Simulation summary

HISS predicts that an O vacancy near the interface in HfO2/SiO2/Si(110) (1.2 Å into the amorphous SiO2 from interface 1, the upper (110) face of Si against SiO2, at a site bonded to 2 Si) (remark: one site in one model; one charge is only metastable; a charge may be bound only by the small cell; the same calculation in HSE06 missed its lab check) has a Fermi energy relative to the Si VBM at which charge states -1 and -2 are equally stable of 2.19 eV.
rev-vdW-DF2//r2SCAN+rVV10 predicts that the etch step (*Si)(*SiF)SiF2 + F(g) → (*SiF)SiF3 + *Si• (F• breaking the Si-Si back bond; once the site has reacted with 1 F2) on (110) surface of silicon with every outermost atom terminated by a single fluorine atom (1.25 nm² cell) (remark: not checked against measurements) has an E(product) − E(separated reactants) of -4.27 eV and a ΔE_rxn (separated reactants → product, best site found) of -4.78 eV.
r2SCAN meta-GGA predicts that the P_Si–S_O complex in low quartz (SiO2) (in its lowest form at each charge) (remark: not checked against measurements) has a relaxation volume ΔV_rel of the +1 charge state, Fermi energy at the valence band edge of 9.5 Å^3, a relaxation volume for q = +1, E_F at the CBM of 24.4 Å^3, a change in formation energy per unit tensile biaxial strain in the (001) plane for charge state +1 with the Fermi level at the valence band maximum of -37 meV/%, a strain sensitivity of the defect formation energy under [100] uniaxial tensile stress, signed minimum over orientations (q = +1, Fermi level at VBM) of -38 meV/% and a strain coefficient of the formation energy (tension positive) for uniaxial loading along [100] with free lateral relaxation, most positive over orientations, charge +1, Fermi level at E_V of 12 meV/%.
r2SCAN meta-GGA gives a Zn atom (bonded to 4 O; 2.92 Å from the defect) at interstitial H (charge -1; as a hydroxyl; nearest metals Zn at 2.5 Å, Zn at 2.6 Å, Zn at 2.7 Å, Zn at 2.8 Å and Zn at 2.9 Å) in amorphous Ga-Zn oxide (Ga:Zn = 1:5) (remark: not checked against measurements; a learned potential made the glass; metals trap two of the electrons, and in HSE06 such forms are almost never as stable as charge +1; includes a lasting rearrangement of the glass; without the cell's charged background, about 0.2 eV higher per unit of positive charge; with the core hole its sign may differ) an initial-state Zn 1s core-level shift (CLS) from the mean Zn binding energy in the defect-free film of -0.46 eV and a Zn 1s binding energy shift in the initial-state approximation, relative to the same atom without the defect of -0.16 eV.